Computed values

Formula	Symmetry	Method	Formation enthalpy [eV per atom]
Sr4MnRuO8	Cmmm	r2SCAN+U	-2.60
CdAg<sub>2</sub>SiTeSe<sub>3</sub>	Cm, no. 8	r2SCAN+rVV10	-0.34